DFT results

Compound, Symmetry, Method, Energy of formation [eV/atom]
cubic Rb2Ge2O3, I213, r²SCAN, -1.57
VFe4Pt, F-43m, r²SCAN, -0.16
tetragonal CoFeV, I4mm, r²SCAN, -0.10
trigonal ThNaRbBr6, P-31c, r2SCAN+rVV10, -1.93